Simulation summary

According to DFT-LDA, hexagonal Dy-Fe-Co compound DyFe₃Co₂ (space group P6/mmm) (compare: mixture) (remark: 4f moments left out) has a LDA max. site moment of 1.61 μB.